Relaxed structures from a DFT study of RuO(cymene) adsorbed on Ru(10-15) precovered with 8.9 O per nm²

They can include metastable forms and reference structures, such as a clean host or a free molecule. Learned potentials proposed many of the starting structures, and made any amorphous part.

A slab (C10H14O16Ru101), relaxed in rev-vdW-DF2 with the first 50 atoms held:
141
Lattice="14.2115 0 0 -6.4626 11.9131 0 0 0 25" pbc="T T F"
Ru 7.378 0.919 6
Ru 6.086 3.301 6
Ru 4.793 5.684 6
Ru 3.501 8.067 6
Ru 2.208 10.449 6
Ru 0.273 0.148 6.134
Ru -1.02 2.53 6.134
Ru -2.312 4.913 6.134
Ru -3.605 7.296 6.134
Ru -4.897 9.678 6.134
Ru 4.793 1.058 6.803
Ru 3.501 3.441 6.803
Ru 2.208 5.824 6.803
Ru 0.916 8.206 6.803
Ru -0.377 10.589 6.803
Ru 11.899 0.287 6.937
Ru 10.607 2.67 6.937
Ru 9.314 5.053 6.937
Ru 8.022 7.435 6.937
Ru 6.729 9.818 6.937
Ru 2.208 1.198 7.607
Ru 0.916 3.581 7.607
Ru -0.377 5.963 7.607
Ru -1.669 8.346 7.607
Ru -2.962 10.729 7.607
Ru 9.314 0.427 7.741
Ru 8.022 2.81 7.741
Ru 6.729 5.192 7.741
Ru 5.437 7.575 7.741
Ru 4.144 9.957 7.741
Ru -0.377 1.338 8.411
Ru -1.669 3.72 8.411
Ru -2.962 6.103 8.411
Ru -4.254 8.485 8.411
Ru -5.547 10.868 8.411
Ru 6.729 0.567 8.544
Ru 5.437 2.949 8.544
Ru 4.144 5.332 8.544
Ru 2.852 7.714 8.544
Ru 1.559 10.097 8.544
Ru 11.25 1.477 9.214
Ru 9.957 3.86 9.214
Ru 8.665 6.242 9.214
Ru 7.372 8.625 9.214
Ru 6.08 11.008 9.214
Ru 4.144 0.706 9.348
Ru 2.852 3.089 9.348
Ru 1.559 5.471 9.348
Ru 0.267 7.854 9.348
Ru -1.026 10.237 9.348
Ru 8.664 1.621 9.963
Ru 7.403 4.006 10.022
Ru 6.08 6.379 10
Ru 4.796 8.762 10.002
Ru 3.519 11.177 10.008
Ru 1.551 0.823 10.109
Ru 0.245 3.235 10.108
Ru -2.32 7.993 10.113
Ru -1 5.611 10.185
Ru -3.603 10.393 10.184
Ru 6.084 1.758 10.817
Ru 4.747 4.121 10.819
Ru 3.479 6.507 10.811
Ru 2.168 8.886 10.807
Ru 0.88 11.301 10.807
Ru 11.891 3.374 10.881
Ru 10.567 5.743 10.932
Ru 9.276 8.126 10.925
Ru 7.979 10.475 10.911
Ru 13.167 0.984 10.961
Ru 0.928 6.667 11.624
Ru -0.366 9.051 11.626
Ru 10.636 1.129 11.739
Ru 3.522 1.895 11.654
Ru 2.235 4.328 11.652
Ru -1.671 11.431 11.654
Ru 9.318 3.543 11.761
Ru 8.042 5.849 11.773
Ru 6.774 8.269 11.775
Ru 5.386 10.663 11.822
Ru 0.894 2.017 12.383
Ru -1.665 6.753 12.448
Ru -2.993 9.204 12.437
Ru 2.894 10.74 12.434
Ru -4.322 11.554 12.443
Ru 6.685 3.731 12.456
Ru -0.428 4.392 12.459
Ru 5.453 6.003 12.514
Ru 4.051 8.519 12.544
Ru 7.963 1.233 12.58
O 9.649 2.146 13.167
Ru 12.595 2.083 13.229
Ru 11.273 4.587 13.162
Ru 9.933 6.936 13.216
Ru 8.692 9.31 13.187
Ru 7.308 11.753 13.214
O 2.552 1.372 13.325
Ru 5.602 1.414 13.33
O 1.242 3.778 13.301
O -1.311 8.524 13.274
Ru 0.354 11.054 13.336
Ru 4.252 3.886 13.368
Ru 2.929 6.27 13.39
Ru 1.625 8.569 13.372
O 5.797 7.752 13.478
O 4.459 10.233 13.604
O -1.386 3.844 14.164
O -2.665 6.276 14.166
O -3.904 8.677 14.166
O -5.299 11.029 14.161
Ru 7.445 6.984 14.339
O 7.204 0.804 14.434
O 12.891 0.826 14.622
O 4.942 2.621 14.654
O 3.542 5.017 14.742
O 0.82 9.78 14.65
H 7.806 3.486 14.829
O 2.102 7.334 14.761
H 10.242 4.101 15.103
H 9.865 2.495 15.762
C 8.181 3.856 15.809
H 5.674 4.99 15.794
H 5.798 9.791 15.807
C 9.672 3.567 15.894
C 7.84 5.332 15.898
C 6.464 5.729 15.94
H 9.879 6.115 16.031
C 8.817 6.359 16.044
H 5.037 7.339 16.102
C 6.097 7.075 16.155
C 8.435 7.723 16.21
H 7.475 10.229 16.242
C 7.065 8.111 16.278
H 9.213 8.487 16.257
C 6.649 9.539 16.458
H 7.689 2.008 16.823
H 6.346 3.157 16.805
C 7.436 3.074 16.907
H 10.097 3.887 16.86
H 6.33 9.7 17.5
H 7.734 3.432 17.905

A slab (C10H14O16Ru101), relaxed in rev-vdW-DF2 with the first 50 atoms held:
141
Lattice="14.2115 0 0 -6.4626 11.9131 0 0 0 25" pbc="T T F"
Ru 7.378 0.919 6
Ru 6.086 3.301 6
Ru 4.793 5.684 6
Ru 3.501 8.067 6
Ru 2.208 10.449 6
Ru 0.273 0.148 6.134
Ru -1.02 2.53 6.134
Ru -2.312 4.913 6.134
Ru -3.605 7.296 6.134
Ru -4.897 9.678 6.134
Ru 4.793 1.058 6.803
Ru 3.501 3.441 6.803
Ru 2.208 5.824 6.803
Ru 0.916 8.206 6.803
Ru -0.377 10.589 6.803
Ru 11.899 0.287 6.937
Ru 10.607 2.67 6.937
Ru 9.314 5.053 6.937
Ru 8.022 7.435 6.937
Ru 6.729 9.818 6.937
Ru 2.208 1.198 7.607
Ru 0.916 3.581 7.607
Ru -0.377 5.963 7.607
Ru -1.669 8.346 7.607
Ru -2.962 10.729 7.607
Ru 9.314 0.427 7.741
Ru 8.022 2.81 7.741
Ru 6.729 5.192 7.741
Ru 5.437 7.575 7.741
Ru 4.144 9.957 7.741
Ru -0.377 1.338 8.411
Ru -1.669 3.72 8.411
Ru -2.962 6.103 8.411
Ru -4.254 8.485 8.411
Ru -5.547 10.868 8.411
Ru 6.729 0.567 8.544
Ru 5.437 2.949 8.544
Ru 4.144 5.332 8.544
Ru 2.852 7.714 8.544
Ru 1.559 10.097 8.544
Ru 11.25 1.477 9.214
Ru 9.957 3.86 9.214
Ru 8.665 6.242 9.214
Ru 7.372 8.625 9.214
Ru 6.08 11.008 9.214
Ru 4.144 0.706 9.348
Ru 2.852 3.089 9.348
Ru 1.559 5.471 9.348
Ru 0.267 7.854 9.348
Ru -1.026 10.237 9.348
Ru 8.657 1.616 9.962
Ru 7.408 4 10.014
Ru 6.08 6.38 10.011
Ru 4.789 8.771 10.008
Ru 3.518 11.17 10.011
Ru 1.55 0.812 10.131
Ru 0.235 3.229 10.126
Ru -1.019 5.598 10.14
Ru -2.3 7.994 10.136
Ru -3.637 10.383 10.13
Ru 6.074 1.754 10.823
Ru 4.741 4.122 10.835
Ru 3.474 6.514 10.813
Ru 2.195 8.896 10.812
Ru 0.882 11.298 10.805
Ru 13.174 0.98 10.949
Ru 11.899 3.387 10.899
Ru 10.564 5.751 10.917
Ru 9.255 8.116 10.922
Ru 8 10.475 10.932
Ru 2.249 4.294 11.64
Ru 0.927 6.665 11.625
Ru -0.442 9.02 11.641
Ru -1.665 11.436 11.647
Ru 10.632 1.129 11.734
Ru 3.52 1.909 11.662
Ru 8.037 5.854 11.734
Ru 6.742 8.245 11.74
Ru 9.324 3.547 11.765
Ru 5.371 10.664 11.8
Ru 0.899 2.009 12.395
Ru 6.695 3.741 12.447
Ru -1.776 6.835 12.425
Ru -3.031 9.095 12.357
Ru -0.418 4.338 12.536
Ru 5.51 6.004 12.521
Ru 2.895 10.802 12.457
Ru -4.358 11.54 12.518
Ru 7.996 1.25 12.558
Ru 4.058 8.562 12.73
Ru 9.94 6.97 13.127
Ru 12.59 2.079 13.217
O 9.663 2.157 13.18
Ru 11.273 4.581 13.193
Ru 8.652 9.2 13.189
Ru 7.29 11.775 13.213
O 2.547 1.39 13.342
O 1.297 3.743 13.314
O -0.075 6.21 13.287
Ru 2.972 6.306 13.346
Ru 1.615 8.481 13.334
O -2.64 10.765 13.293
Ru 0.296 11.085 13.339
Ru 5.638 1.467 13.352
Ru 4.278 3.883 13.382
O 5.86 7.732 13.507
O 4.513 10.336 13.598
O -0.144 9.214 13.721
O -1.443 3.809 14.232
O -2.71 6.362 14.179
O -5.367 10.84 14.189
Ru 7.53 6.969 14.318
O 7.236 0.708 14.415
O 3.128 8 14.481
O 12.952 0.84 14.649
O 5.064 2.695 14.688
O 3.577 5.11 14.699
H 9.832 4.285 14.813
H 7.877 2.832 15.329
H 9.384 2.156 15.946
C 9.411 4.312 15.857
H 6.601 4.422 15.86
C 8.495 5.521 15.918
H 4.957 8.907 15.934
C 7.08 5.396 15.97
C 9.038 6.846 15.998
H 10.118 6.983 15.959
C 8.68 2.991 16.06
H 5.173 6.41 16.058
C 6.258 6.539 16.122
H 6.386 9.962 16.116
C 8.21 7.985 16.215
C 6.801 7.851 16.289
H 8.665 8.975 16.298
C 5.908 9.038 16.469
H 11.235 5.303 16.602
H 11.224 3.543 16.75
C 10.594 4.441 16.826
H 8.241 2.938 17.069
H 5.677 9.161 17.54
H 10.233 4.523 17.863

A slab (C10H14O16Ru101), relaxed in rev-vdW-DF2 with the first 50 atoms held:
141
Lattice="14.2115 0 0 -6.4626 11.9131 0 0 0 25" pbc="T T F"
Ru 7.378 0.919 6
Ru 6.086 3.301 6
Ru 4.793 5.684 6
Ru 3.501 8.067 6
Ru 2.208 10.449 6
Ru 0.273 0.148 6.134
Ru -1.02 2.53 6.134
Ru -2.312 4.913 6.134
Ru -3.605 7.296 6.134
Ru -4.897 9.678 6.134
Ru 4.793 1.058 6.803
Ru 3.501 3.441 6.803
Ru 2.208 5.824 6.803
Ru 0.916 8.206 6.803
Ru -0.377 10.589 6.803
Ru 11.899 0.287 6.937
Ru 10.607 2.67 6.937
Ru 9.314 5.053 6.937
Ru 8.022 7.435 6.937
Ru 6.729 9.818 6.937
Ru 2.208 1.198 7.607
Ru 0.916 3.581 7.607
Ru -0.377 5.963 7.607
Ru -1.669 8.346 7.607
Ru -2.962 10.729 7.607
Ru 9.314 0.427 7.741
Ru 8.022 2.81 7.741
Ru 6.729 5.192 7.741
Ru 5.437 7.575 7.741
Ru 4.144 9.957 7.741
Ru -0.377 1.338 8.411
Ru -1.669 3.72 8.411
Ru -2.962 6.103 8.411
Ru -4.254 8.485 8.411
Ru -5.547 10.868 8.411
Ru 6.729 0.567 8.544
Ru 5.437 2.949 8.544
Ru 4.144 5.332 8.544
Ru 2.852 7.714 8.544
Ru 1.559 10.097 8.544
Ru 11.25 1.477 9.214
Ru 9.957 3.86 9.214
Ru 8.665 6.242 9.214
Ru 7.372 8.625 9.214
Ru 6.08 11.008 9.214
Ru 4.144 0.706 9.348
Ru 2.852 3.089 9.348
Ru 1.559 5.471 9.348
Ru 0.267 7.854 9.348
Ru -1.026 10.237 9.348
Ru 8.662 1.614 9.961
Ru 7.409 4.007 10.015
Ru 6.081 6.376 9.996
Ru 4.793 8.764 9.987
Ru 3.515 11.165 10.017
Ru 1.55 0.817 10.128
Ru 0.239 3.234 10.119
Ru -1.022 5.596 10.135
Ru -3.624 10.383 10.139
Ru -2.298 8.005 10.165
Ru 6.072 1.75 10.824
Ru 4.74 4.129 10.834
Ru 3.474 6.522 10.809
Ru 2.196 8.906 10.808
Ru 0.895 11.294 10.817
Ru 13.176 0.982 10.94
Ru 11.894 3.378 10.896
Ru 10.562 5.743 10.925
Ru 9.267 8.12 10.92
Ru 7.999 10.47 10.918
Ru 2.249 4.299 11.645
Ru 0.923 6.668 11.64
Ru -1.664 11.44 11.643
Ru 10.637 1.095 11.746
Ru 3.524 1.92 11.658
Ru 6.74 8.281 11.735
Ru -0.447 9.02 11.655
Ru 5.402 10.667 11.71
Ru 9.325 3.538 11.757
Ru 8.038 5.849 11.768
Ru 0.889 2.021 12.385
Ru 6.694 3.734 12.446
Ru -1.739 6.806 12.417
Ru -3.013 9.1 12.431
Ru -0.418 4.343 12.53
Ru 5.506 6.003 12.528
Ru 2.892 10.785 12.452
Ru -4.384 11.566 12.517
Ru 7.989 1.256 12.555
Ru 4.086 8.509 12.584
O 9.662 2.14 13.17
Ru 12.585 2.075 13.212
Ru 11.259 4.558 13.185
Ru 9.918 6.928 13.192
Ru 8.649 9.265 13.212
Ru 7.222 11.735 13.206
O 2.531 1.407 13.324
Ru 5.627 1.459 13.347
O 1.289 3.748 13.312
O -0.054 6.196 13.307
Ru 1.679 8.517 13.314
O -2.636 10.852 13.277
Ru 4.268 3.895 13.379
Ru 2.961 6.318 13.357
Ru 0.305 11.097 13.355
O 5.849 7.774 13.481
O -0.098 9.222 13.717
O -1.434 3.804 14.215
O -2.689 6.279 14.154
O -3.925 8.621 14.188
O -5.435 10.969 14.2
O 7.233 0.741 14.422
Ru 7.445 6.907 14.355
O 3.227 8.074 14.42
O 12.9 0.831 14.641
O 4.961 2.651 14.675
O 3.526 5.093 14.697
H 7.917 3.399 14.84
H 10.33 4.079 15.17
H 9.981 2.464 15.81
C 8.26 3.778 15.826
H 5.732 4.84 15.793
H 5.707 9.626 15.835
C 9.755 3.529 15.944
C 7.88 5.246 15.905
C 6.496 5.604 15.944
H 9.899 6.086 16.031
C 8.83 6.301 16.052
H 5.025 7.18 16.085
C 6.09 6.939 16.156
C 8.412 7.65 16.239
H 7.373 10.129 16.244
C 7.033 7.998 16.298
H 9.168 8.435 16.293
C 6.575 9.412 16.476
H 7.806 1.92 16.836
H 6.424 3.02 16.78
C 7.513 2.976 16.908
H 10.149 3.855 16.921
H 6.261 9.571 17.521
H 7.774 3.347 17.912

A slab (C10H14O16Ru101), relaxed in rev-vdW-DF2 with the first 50 atoms held:
141
Lattice="14.2115 0 0 -6.4626 11.9131 0 0 0 25" pbc="T T F"
Ru 7.378 0.919 6
Ru 6.086 3.301 6
Ru 4.793 5.684 6
Ru 3.501 8.067 6
Ru 2.208 10.449 6
Ru 0.273 0.148 6.134
Ru -1.02 2.53 6.134
Ru -2.312 4.913 6.134
Ru -3.605 7.296 6.134
Ru -4.897 9.678 6.134
Ru 4.793 1.058 6.803
Ru 3.501 3.441 6.803
Ru 2.208 5.824 6.803
Ru 0.916 8.206 6.803
Ru -0.377 10.589 6.803
Ru 11.899 0.287 6.937
Ru 10.607 2.67 6.937
Ru 9.314 5.053 6.937
Ru 8.022 7.435 6.937
Ru 6.729 9.818 6.937
Ru 2.208 1.198 7.607
Ru 0.916 3.581 7.607
Ru -0.377 5.963 7.607
Ru -1.669 8.346 7.607
Ru -2.962 10.729 7.607
Ru 9.314 0.427 7.741
Ru 8.022 2.81 7.741
Ru 6.729 5.192 7.741
Ru 5.437 7.575 7.741
Ru 4.144 9.957 7.741
Ru -0.377 1.338 8.411
Ru -1.669 3.72 8.411
Ru -2.962 6.103 8.411
Ru -4.254 8.485 8.411
Ru -5.547 10.868 8.411
Ru 6.729 0.567 8.544
Ru 5.437 2.949 8.544
Ru 4.144 5.332 8.544
Ru 2.852 7.714 8.544
Ru 1.559 10.097 8.544
Ru 11.25 1.477 9.214
Ru 9.957 3.86 9.214
Ru 8.665 6.242 9.214
Ru 7.372 8.625 9.214
Ru 6.08 11.008 9.214
Ru 4.144 0.706 9.348
Ru 2.852 3.089 9.348
Ru 1.559 5.471 9.348
Ru 0.267 7.854 9.348
Ru -1.026 10.237 9.348
Ru 8.666 1.621 10.012
Ru 7.379 4.001 10.001
Ru 6.093 6.376 10.02
Ru 4.786 8.761 10.02
Ru 3.47 11.135 10.013
Ru 1.547 0.814 10.1
Ru 0.265 3.23 10.145
Ru -1.051 5.603 10.11
Ru -2.305 7.993 10.121
Ru -3.59 10.385 10.151
Ru 6.06 1.76 10.799
Ru 4.779 4.127 10.805
Ru 3.478 6.528 10.809
Ru 2.205 8.911 10.803
Ru 0.91 11.268 10.818
Ru 13.196 0.985 10.946
Ru 9.3 8.103 10.935
Ru 7.995 10.505 10.928
Ru 11.857 3.354 10.97
Ru 10.601 5.733 10.956
Ru 3.472 1.902 11.628
Ru 2.196 4.295 11.553
Ru -0.415 9.045 11.648
Ru 10.572 1.132 11.711
Ru 7.941 5.857 11.74
Ru 0.912 6.604 11.655
Ru 6.661 8.241 11.738
Ru 5.425 10.598 11.688
Ru -1.707 11.383 11.676
Ru 9.299 3.454 11.765
Ru -2.99 9.176 12.339
Ru 0.841 2.097 12.441
Ru -1.61 6.849 12.358
Ru -4.312 11.551 12.398
Ru 8.032 1.323 12.477
Ru -0.304 4.359 12.468
Ru 5.485 5.966 12.492
Ru 4.096 8.46 12.526
Ru 2.784 10.736 12.64
Ru 6.755 3.663 12.676
Ru 8.608 9.296 13.222
Ru 7.25 11.694 13.237
O 2.481 1.399 13.302
Ru 5.399 1.482 13.303
Ru 12.639 2.058 13.334
Ru 4.26 3.735 13.315
Ru 11.305 4.561 13.301
Ru 9.906 6.883 13.28
Ru 1.495 8.554 13.346
Ru 2.755 6.157 13.394
O 8.454 3.002 13.548
O 0.786 5.777 13.484
O -0.636 8.262 13.477
Ru 0.251 11.104 13.461
O 8.295 6.033 13.654
O 6.972 8.492 13.663
O -1.709 11.589 13.701
O 4.523 7.01 13.823
Ru 4.817 11.839 13.766
O 0.013 3.119 13.996
O -2.587 6.297 14.055
O -3.908 8.671 14.061
O -5.306 11.042 14.108
O 5.824 3.049 14.409
O 11.273 3.121 14.377
O 3.201 4.682 14.542
O 12.791 0.659 14.821
C 2.836 10.889 14.835
H 8.463 0.994 15.113
C 1.727 11.848 15.053
C 2.614 9.498 15.311
H 3.773 11.299 15.343
H 4.626 8.723 15.39
C 0.188 10.058 15.45
C 1.272 9.085 15.481
C 0.48 11.447 15.61
H -0.818 9.703 15.686
H 2.889 6.793 15.897
H 1.065 8.128 15.968
H 6.235 1.512 16.146
C 3.755 8.819 16.061
H 4.986 0.226 16.212
C 6.047 0.456 16.382
C 3.397 7.443 16.622
H 4.31 6.918 16.935
H 4.674 10.653 16.936
C 4.186 9.718 17.245
H 6.249 0.309 17.457
H 2.742 7.54 17.503
H 4.915 9.167 17.858
H 3.323 9.966 17.885

A slab (O15Ru100), relaxed in rev-vdW-DF2 with the first 50 atoms held:
115
Lattice="14.2115 0 0 -6.4626 11.9131 0 0 0 25" pbc="T T F"
Ru 7.378 0.919 6
Ru 6.086 3.301 6
Ru 4.793 5.684 6
Ru 3.501 8.067 6
Ru 2.208 10.449 6
Ru 0.273 0.148 6.134
Ru -1.02 2.53 6.134
Ru -2.312 4.913 6.134
Ru -3.605 7.296 6.134
Ru -4.897 9.678 6.134
Ru 4.793 1.058 6.803
Ru 3.501 3.441 6.803
Ru 2.208 5.824 6.803
Ru 0.916 8.206 6.803
Ru -0.377 10.589 6.803
Ru 11.899 0.287 6.937
Ru 10.607 2.67 6.937
Ru 9.314 5.053 6.937
Ru 8.022 7.435 6.937
Ru 6.729 9.818 6.937
Ru 2.208 1.198 7.607
Ru 0.916 3.581 7.607
Ru -0.377 5.963 7.607
Ru -1.669 8.346 7.607
Ru -2.962 10.729 7.607
Ru 9.314 0.427 7.741
Ru 8.022 2.81 7.741
Ru 6.729 5.192 7.741
Ru 5.437 7.575 7.741
Ru 4.144 9.957 7.741
Ru -0.377 1.338 8.411
Ru -1.669 3.72 8.411
Ru -2.962 6.103 8.411
Ru -4.254 8.485 8.411
Ru -5.547 10.868 8.411
Ru 6.729 0.567 8.544
Ru 5.437 2.949 8.544
Ru 4.144 5.332 8.544
Ru 2.852 7.714 8.544
Ru 1.559 10.097 8.544
Ru 11.25 1.477 9.214
Ru 9.957 3.86 9.214
Ru 8.665 6.242 9.214
Ru 7.372 8.625 9.214
Ru 6.08 11.008 9.214
Ru 4.144 0.706 9.348
Ru 2.852 3.089 9.348
Ru 1.559 5.471 9.348
Ru 0.267 7.854 9.348
Ru -1.026 10.237 9.348
Ru 8.656 1.611 9.959
Ru 7.402 3.999 10.009
Ru 6.088 6.391 10.006
Ru 4.79 8.772 9.993
Ru 3.516 11.171 10.024
Ru 1.554 0.809 10.132
Ru 0.234 3.233 10.127
Ru -1.026 5.601 10.148
Ru -2.308 7.987 10.137
Ru -3.639 10.385 10.129
Ru 6.077 1.746 10.822
Ru 4.747 4.123 10.842
Ru 3.475 6.515 10.801
Ru 2.198 8.89 10.819
Ru 0.889 11.285 10.811
Ru 13.171 0.981 10.948
Ru 11.897 3.39 10.896
Ru 10.564 5.736 10.909
Ru 9.283 8.114 10.898
Ru 7.994 10.503 10.908
Ru 2.241 4.293 11.646
Ru 0.937 6.682 11.64
Ru -0.45 9.003 11.609
Ru 10.629 1.137 11.738
Ru 3.525 1.909 11.66
Ru 7.985 5.88 11.725
Ru 6.71 8.231 11.73
Ru -1.665 11.43 11.66
Ru 9.316 3.553 11.763
Ru 5.387 10.652 11.787
Ru -3.028 9.105 12.348
Ru 0.89 2.014 12.393
Ru 5.488 6.02 12.444
Ru 6.702 3.741 12.45
Ru -0.425 4.345 12.542
Ru -1.823 6.841 12.452
Ru 2.927 10.778 12.491
Ru -4.38 11.521 12.541
Ru 8.013 1.241 12.561
Ru 4.196 8.502 12.676
Ru 9.878 6.973 13.108
Ru 8.584 9.206 13.117
Ru 12.584 2.094 13.218
O 9.663 2.175 13.182
Ru 11.25 4.575 13.195
Ru 7.276 11.784 13.218
O 2.535 1.379 13.324
Ru 5.643 1.433 13.342
O 1.288 3.746 13.319
O -0.114 6.223 13.271
Ru 3.006 6.326 13.326
O -2.651 10.764 13.303
Ru 4.296 3.863 13.381
Ru 1.681 8.51 13.396
Ru 0.332 11.076 13.368
O 4.563 10.277 13.582
O -0.109 9.192 13.656
O -1.46 3.829 14.231
O -2.827 6.341 14.184
O -5.406 10.8 14.182
O 7.262 0.718 14.403
O 3.234 8.022 14.424
O 12.966 0.863 14.642
O 3.587 5.112 14.643
O 4.991 2.615 14.659
